Calculated properties

formula & case & functional & remark & result \\
\hline
α-cristobalite SiO$_2$(101) slab with 4.9 single Si–OH groups per square nanometer of surface & reaction O-SiHMe2* + NH3 → O-SiMe2(NH2)* + H2 (co-reactant's ligand exchange; following O-H* + SiH2Me2 → O-SiHMe2* + H2; the grafted Si is bonded to one O of the surface), 1.63 nm² supercell & transition-state theory on HSE06-D3(BJ)//r2SCAN+rVV10 with a ωB97M-V cluster correction & r2SCAN+rVV10 missed its lab check on barriers & base-10 logarithm of the forward reaction rate (s⁻¹ per vacant site) for the gaseous reactant at 1 Torr and 100 °C -10.9; base-10 logarithm of the forward reaction rate (s⁻¹ per vacant site) for the gaseous reactant at 1 Torr and 200 °C -8.5; base-10 logarithm of the forward reaction rate (s⁻¹ per vacant site) for the gaseous reactant at 1 Torr and 300 °C -7.0; base-10 logarithm of the forward reaction rate (s⁻¹ per vacant site) for the gaseous reactant at 1 Torr and 400 °C -5.9; log10 of the rate constant (s⁻¹) for reaction from the adsorbed state at 100 °C -9.0; log10 of the rate constant (s⁻¹) for reaction from the adsorbed state at 200 °C -4.8 \\
otherwise clean GaAs(111)A-(2×2) & reaction H2(g) + Cl* → H* + HCl(g) (exchange with a surface group; the molecule's H atom bonds to the surface group's Cl atom, and the rest of the molecule stays on the surface) at a surface Ga atom, adjacent As-H group, surface supercell of 1.66 nm² & transition-state theory on rev-vdW-DF2//r2SCAN+rVV10 & not checked against measurements; the products lie above the transition state; this method's largest rise lies between other states & log₁₀ of the rate of crossing the barrier from the gas, per free site, in s⁻¹, at p = 1 Torr and T = 400 °C -0.1; log₁₀ of the rate of crossing the barrier from the gas, per free site, in s⁻¹, at p = 1 Torr and T = 550 °C 1.0; log₁₀ of the rate of crossing the barrier from the gas, per free site, in s⁻¹, at p = 1 Torr and T = 700 °C 1.7 \\
hydrogen-covered germanium (110) surface & reaction Si2Cl6(g) + H* → SiCl3* + SiHCl3(g) (exchange with a surface group; the two bonds swap partners) at a surface Ge atom, 1.36 nm² surface cell & transition-state theory on r2SCAN+rVV10 & not checked against measurements & log₁₀ of the rate of crossing the barrier from the gas, per free site, in s⁻¹, at p = 1 Torr and T = 300 °C -18.7; log₁₀ of the rate of crossing the barrier from the gas, per free site, in s⁻¹, at p = 1 Torr and T = 400 °C -15.8; log₁₀ of the rate of crossing the barrier from the gas, per free site, in s⁻¹, at p = 1 Torr and T = 500 °C -13.7; log10 of the rate constant in s⁻¹ from the adsorbed state at 300 °C -9.2; log10 of the rate constant in s⁻¹ from the adsorbed state at 400 °C -6.1; log10 of the rate constant in s⁻¹ from the adsorbed state at 500 °C -3.7 \\
(000-1) face of 4H-SiC with one hydrogen atom bonded to every surface carbon atom & etch step (*Si)3CH + HF(g) → (*Si)3CF + H2(g) (HF replacing H), 0.98 nm² surface cell & transition-state theory on rev-vdW-DF2//r2SCAN+rVV10 & r2SCAN+rVV10 missed its lab check on barriers; on the hexagonally stacked one of this polytype's two terraces & base-10 logarithm of the reaction rate in s⁻¹ per unoccupied site, starting from the gaseous reactant at 1 Torr and 25 °C -52.6; base-10 logarithm of the reaction rate in s⁻¹ per unoccupied site, starting from the gaseous reactant at 1 Torr and 250 °C -28.3; base-10 logarithm of the reaction rate in s⁻¹ per unoccupied site, starting from the gaseous reactant at 1 Torr and 600 °C -15.2; log10 of the rate constant in s⁻¹ for reaction from the adsorbed state at 25 °C -46.3 \\
CuCl(110) & ligand transfer Cl* + HBr → Br* + HCl, which hands Br to a top Cu atom (originally bonded to 3 Cl), 1.60 nm² surface cell & transition-state theory on rev-vdW-DF2//r2SCAN+rVV10 & r2SCAN+rVV10 missed its lab check on barriers; a lower path may exist; the whole slab distorted, so it may not be the real surface & log10 of the rate per vacant site in s⁻¹ for barrier crossing from the gas phase, 1 Torr and 150 °C 1.9; log10 of the rate per vacant site in s⁻¹ for barrier crossing from the gas phase, 1 Torr and 250 °C 1.9; log10 of the rate per vacant site in s⁻¹ for barrier crossing from the gas phase, 1 Torr and 350 °C 2.0; log10 of the rate constant (s⁻¹) from the adsorbed state at 150 °C 8.9; log10 of the rate constant (s⁻¹) from the adsorbed state at 250 °C 9.4; log10 of the rate constant (s⁻¹) from the adsorbed state at 350 °C 9.8 \\
Si$_{0.5}$Ge$_{0.5}$(100), OH-terminated Si and H-terminated Ge in each dimer, on alternate sides of the row & etch step (*GeH)(*Si)2Si(OH) + H2O(g) → (*GeH)(*Si)Si(OH)2 + *SiH (H2O breaking the Si-Si back bond), one Si whose initial neighbour distances are O 1.66, Si 2.35, Si 2.37, Ge 2.47 Å, in a 1.22 nm² cell & transition-state theory on RPBE//r2SCAN+rVV10 & r2SCAN+rVV10 missed its lab check on barriers; one random arrangement of the alloy & log10 of the rate per vacant site in s⁻¹ for barrier crossing from the gas phase, 1 Torr and 25 °C -24.1; log10 of the rate per vacant site in s⁻¹ for barrier crossing from the gas phase, 1 Torr and 250 °C -13.1; log10 of the rate per vacant site in s⁻¹ for barrier crossing from the gas phase, 1 Torr and 600 °C -7.1; log10 of the rate constant (s⁻¹) from the adsorbed state at 25 °C -16.4 \\
Si(111), with one Br on each top Si atom & etch step (*Si)3SiBr + NH3(g) → (*Si)3Si(NH2) + HBr(g) (NH3 replacing Br), 1.15 nm² cell & transition-state theory on HSE06-D3(BJ)//r2SCAN+rVV10 & r2SCAN+rVV10 missed its lab check on barriers & base-10 logarithm of the reaction rate in s⁻¹ per unoccupied site, starting from the gaseous reactant at 1 Torr and 25 °C -22.5; base-10 logarithm of the reaction rate in s⁻¹ per unoccupied site, starting from the gaseous reactant at 1 Torr and 250 °C -12.3; base-10 logarithm of the reaction rate in s⁻¹ per unoccupied site, starting from the gaseous reactant at 1 Torr and 600 °C -6.8; log10 of the rate constant in s⁻¹ for reaction from the adsorbed state at 25 °C -16.1 \\
(0001) surface of α-Al$_2$O$_3$, hydroxylated with 15.3 bridging OH per nm² & reaction O-AlMeCl* + N2O → O-AlCl(OMe)* + N2 (oxidant's insertion; following O-H* + AlMe2Cl → O-AlMeCl* + CH4; the grafted Al is bonded to one O and two OH of the surface), 1.37 nm² supercell & transition-state theory on HSE06-D3(BJ)//r2SCAN+rVV10 & not checked against measurements & base-10 logarithm of the forward reaction rate (s⁻¹ per vacant site) for the gaseous reactant at 1 Torr and 100 °C -20.1; base-10 logarithm of the forward reaction rate (s⁻¹ per vacant site) for the gaseous reactant at 1 Torr and 200 °C -15.4; base-10 logarithm of the forward reaction rate (s⁻¹ per vacant site) for the gaseous reactant at 1 Torr and 300 °C -12.3; base-10 logarithm of the forward reaction rate (s⁻¹ per vacant site) for the gaseous reactant at 1 Torr and 400 °C -10.2; log10 of the rate constant (s⁻¹) for reaction from the adsorbed state at 100 °C -14.8; log10 of the rate constant (s⁻¹) for reaction from the adsorbed state at 200 °C -9.2 \\
H-covered diamond(111) & reaction SiH3(g) + H* → SiH4(g) (abstraction by a radical) at a surface C atom, 0.88 nm² cell & transition-state theory on HSE06-D3(BJ)//r2SCAN+rVV10 with a ωB97M-V cluster correction & r2SCAN+rVV10 missed its lab check on barriers & log₁₀ of the rate of crossing the barrier from the gas, per free site, in s⁻¹, at p = 1 Torr and T = 700 °C 1.8; log₁₀ of the rate of crossing the barrier from the gas, per free site, in s⁻¹, at p = 1 Torr and T = 900 °C 2.4; log₁₀ of the rate of crossing the barrier from the gas, per free site, in s⁻¹, at p = 1 Torr and T = 1100 °C 2.8 \\
1L-MoS$_2$ & etch step O3(g) → O (on 1 S) + O2 (near the surface, with no covalent bond to it) (O3 breaking its O-O bond), 1.40 nm² surface cell & transition-state theory on r2SCAN+rVV10 & not checked against measurements; a spin crossing wasn't calculated & log10 of the rate per vacant site in s⁻¹ for barrier crossing from the gas phase, 1 Torr and 25 °C -3.4; log10 of the rate per vacant site in s⁻¹ for barrier crossing from the gas phase, 1 Torr and 250 °C -0.6; log10 of the rate per vacant site in s⁻¹ for barrier crossing from the gas phase, 1 Torr and 600 °C 1.0; log10 of the rate constant (s⁻¹) from the adsorbed state at 25 °C 3.2; log10 of the rate constant (s⁻¹) from the adsorbed state at 250 °C 7.3; log10 of the rate constant (s⁻¹) from the adsorbed state at 600 °C 9.5 \\
β-phase Si$_3$N$_4$(0001) with surface group densities of 6.0 nm⁻² (NH$_2$) and 6.0 nm⁻² (NH) & reaction N-SiH2(NHtBu)* + NH2 → N-SiH2(NH2)* + NHtBu (ligand's substitution by a radical; following N-H* + SiH2(NHtBu)2 → N-SiH2(NHtBu)* + tBuNH2; the grafted Si is bonded to one NH of the surface), 1.50 nm² surface cell & transition-state theory on rev-vdW-DF2//r2SCAN+rVV10 & not checked against measurements; a barrierless path may exist & log₁₀ of the rate of crossing the barrier from the gas, per free site, in s⁻¹, at p = 1 Torr and T = 100 °C 5.1; log₁₀ of the rate of crossing the barrier from the gas, per free site, in s⁻¹, at p = 1 Torr and T = 200 °C 4.5; log₁₀ of the rate of crossing the barrier from the gas, per free site, in s⁻¹, at p = 1 Torr and T = 300 °C 4.1; log₁₀ of the rate of crossing the barrier from the gas, per free site, in s⁻¹, at p = 1 Torr and T = 400 °C 3.9 \\
otherwise clean GaN(10-10) surface & reaction NH3(g) + CH3* → NH2* + CH4(g) (exchange with a surface group; the molecule's H atom bonds to the surface group's C atom, and the rest of the molecule stays on the surface) at a surface In atom next to N, adjacent N-H group, surface supercell of 1.32 nm² & transition-state theory on rev-vdW-DF2//r2SCAN+rVV10 & not checked against measurements & log₁₀ of the rate of crossing the barrier from the gas, per free site, in s⁻¹, at p = 1 Torr and T = 700 °C 1.0; log₁₀ of the rate of crossing the barrier from the gas, per free site, in s⁻¹, at p = 1 Torr and T = 900 °C 1.1; log₁₀ of the rate of crossing the barrier from the gas, per free site, in s⁻¹, at p = 1 Torr and T = 1100 °C 1.2; log10 of the rate constant in s⁻¹ from the adsorbed state at 700 °C 5.6; log10 of the rate constant in s⁻¹ from the adsorbed state at 900 °C 6.9; log10 of the rate constant in s⁻¹ from the adsorbed state at 1100 °C 7.8 \\
hydroxylated monoclinic HfO2(-111), with 2.3 terminal OH and 2.3 bridging OH per nm² & reaction O-ZrCl3* + H2O → O-ZrCl2(OH)* + HCl (co-reactant's ligand exchange; following O-H* + ZrCl4 → O-ZrCl3* + HCl; the grafted Zr is bonded to two O and one OH of the surface), 1.31 nm² cell & transition-state theory on rev-vdW-DF2//r2SCAN+rVV10 & r2SCAN+rVV10 missed its lab check on barriers; a higher saddle may lie on the way; the barrier may be largely the molecule's release from another site; the products lie above the transition state & base-10 logarithm of the forward reaction rate (s⁻¹ per vacant site) for the gaseous reactant at 1 Torr and 300 °C 1.3; base-10 logarithm of the forward reaction rate (s⁻¹ per vacant site) for the gaseous reactant at 1 Torr and 400 °C 1.6; log10 of the rate constant (s⁻¹) for reaction from the adsorbed state at 100 °C -5.3; log10 of the rate constant (s⁻¹) for reaction from the adsorbed state at 200 °C -1.3; log10 of the rate constant (s⁻¹) for reaction from the adsorbed state at 300 °C 1.4; log10 of the rate constant (s⁻¹) for reaction from the adsorbed state at 400 °C 3.2 \\
otherwise hydrogen-passivated GaN(0001) with an in-plane strain of −1.5% & reaction NH3(g) + CH3* → NH2* + CH4(g) (exchange with a surface group; the molecule's H atom bonds to the surface group's C atom, and the rest of the molecule stays on the surface) at a surface Ga atom, three-quarters of the surface atoms H-terminated, an adjacent Ga among them, A = 1.02 nm² per cell & transition-state theory on RPBE//r2SCAN+rVV10 & not checked against measurements & log₁₀ of the rate of crossing the barrier from the gas, per free site, in s⁻¹, at p = 1 Torr and T = 700 °C 0.0; log₁₀ of the rate of crossing the barrier from the gas, per free site, in s⁻¹, at p = 1 Torr and T = 900 °C 0.3; log₁₀ of the rate of crossing the barrier from the gas, per free site, in s⁻¹, at p = 1 Torr and T = 1100 °C 0.6; log10 of the rate constant in s⁻¹ from the adsorbed state at 700 °C 6.0; log10 of the rate constant in s⁻¹ from the adsorbed state at 900 °C 7.2; log10 of the rate constant in s⁻¹ from the adsorbed state at 1100 °C 8.1 \\
H-covered InN(0001) & reaction Ga(CH3)3(g) + H* → Ga(CH3)2* + CH4(g) (exchange with a surface group; the molecule's C atom bonds to the surface group's H atom, and the rest of the molecule stays on the surface) at a surface In atom, H on three top atoms in four, 1.30 nm² cell & transition-state theory on rev-vdW-DF2//r2SCAN+rVV10 & not checked against measurements; the barrier may be largely the molecule's release from another site & log₁₀ of the rate of crossing the barrier from the gas, per free site, in s⁻¹, at p = 1 Torr and T = 400 °C -3.1; log₁₀ of the rate of crossing the barrier from the gas, per free site, in s⁻¹, at p = 1 Torr and T = 550 °C -2.5; log₁₀ of the rate of crossing the barrier from the gas, per free site, in s⁻¹, at p = 1 Torr and T = 700 °C -2.2; log10 of the rate constant in s⁻¹ from the adsorbed state at 400 °C 3.5; log10 of the rate constant in s⁻¹ from the adsorbed state at 550 °C 5.0; log10 of the rate constant in s⁻¹ from the adsorbed state at 700 °C 6.1 \\
bare hexagonal La$_2$O$_3$(0001) & etch step CHF3(g) → CHF2 (on 1 La and 1 O) + F (on 3 La), with the surface's La-O formed (CHF3 breaking its C-F bond), 1.20 nm² surface cell & transition-state theory on rev-vdW-DF2//r2SCAN+rVV10 & not checked against measurements; a lower path may exist & base-10 logarithm of the reaction rate in s⁻¹ per unoccupied site, starting from the gaseous reactant at 1 Torr and 25 °C -27.5; base-10 logarithm of the reaction rate in s⁻¹ per unoccupied site, starting from the gaseous reactant at 1 Torr and 250 °C -15.0; base-10 logarithm of the reaction rate in s⁻¹ per unoccupied site, starting from the gaseous reactant at 1 Torr and 600 °C -8.0; log10 of the rate constant in s⁻¹ for reaction from the adsorbed state at 25 °C -20.2; log10 of the rate constant in s⁻¹ for reaction from the adsorbed state at 250 °C -6.0; log10 of the rate constant in s⁻¹ for reaction from the adsorbed state at 600 °C 1.6 \\
pristine InP(110) surface & etch step SOCl2(g) → 2 Cl (each on 1 In) + SO (on 1 In and 1 P) (SOCl2 breaking its S-Cl bond), 1.47 nm² surface cell & transition-state theory on r2SCAN+rVV10 & not checked against measurements; a lower path may exist & log10 of the rate per vacant site in s⁻¹ for barrier crossing from the gas phase, 1 Torr and 600 °C 4.2; log10 of the rate constant (s⁻¹) from the adsorbed state at 25 °C 11.3; log10 of the rate constant (s⁻¹) from the adsorbed state at 250 °C 11.9; log10 of the rate constant (s⁻¹) from the adsorbed state at 600 °C 12.2 \\
Re(0001) surface, no adsorbates or surface termination groups & reaction H2O → OH* + H* (dissociative adsorption), 1.05 nm² surface cell & transition-state theory on r2SCAN+rVV10 & this method missed its lab check on barriers & log₁₀ of the rate of crossing the barrier from the gas, per free site, in s⁻¹, at p = 1 Torr and T = 100 °C 3.2; log₁₀ of the rate of crossing the barrier from the gas, per free site, in s⁻¹, at p = 1 Torr and T = 200 °C 3.1; log₁₀ of the rate of crossing the barrier from the gas, per free site, in s⁻¹, at p = 1 Torr and T = 300 °C 3.0; log₁₀ of the rate of crossing the barrier from the gas, per free site, in s⁻¹, at p = 1 Torr and T = 400 °C 3.0; log10 of the rate constant in s⁻¹ from the adsorbed state at 100 °C 4.3; log10 of the rate constant in s⁻¹ from the adsorbed state at 200 °C 6.0 \\
amorphous Si2N2O with 1.7 NH2, 3.4 OH and 3.4 NH per nm² & etch step (*O)SiF3 + HF(g) → *OH + SiF4(g) (HF breaking the last Si-O back bond, with a neighbouring group of the surface as the proton's relay; once the site has reacted with 2 HF; the site also has a dative bond to *NH2), at the Si that starts bonded to F at 1.64, F at 1.64, F at 1.67, N at 1.74 and O at 1.77 Å, whose 1.77 Å bond breaks, 1.18 nm² cell & transition-state theory on r2SCAN+rVV10 & this method missed its lab check on barriers; a higher saddle may lie on the way; its edge-sharing tetrahedra may be unusually reactive; one patch of a glass that a learned potential made; one site of one small amorphous model; other bonds change too; the reference surface relaxed to a lower form; the surface is metastable, as it has a lower form & base-10 logarithm of the reaction rate in s⁻¹ per unoccupied site, starting from the gaseous reactant at 1 Torr and 250 °C -2.9; base-10 logarithm of the reaction rate in s⁻¹ per unoccupied site, starting from the gaseous reactant at 1 Torr and 600 °C -0.8; log10 of the rate constant in s⁻¹ for reaction from the adsorbed state at 25 °C -10.6; log10 of the rate constant in s⁻¹ for reaction from the adsorbed state at 250 °C -0.8; log10 of the rate constant in s⁻¹ for reaction from the adsorbed state at 600 °C 4.4 \\